DFT results

amorphous InGaZnO4 of low density (4.75 g/cm³), Ga atom (bonded to 4 O; 3.28 Å from the defect) at an O vacancy (charge +2; the missing O was bonded to 2 In and 1 Ga; nearest metals In at 2.1 Å, In at 2.3 Å, Ga at 2.7 Å, Ga at 3.3 Å and Ga at 3.9 Å) by r2SCAN (remark: not checked against measurements; a learned potential made the glass; without the cell's charged background, about 0.2 eV higher per unit of positive charge; with the core hole its sign may differ) => initial-state Ga 1s binding-energy shift (relative to its element's mean in the defect-free film) -0.06 eV, initial-state Ga 1s binding-energy shift (relative to the same atom without the defect) 0.07 eV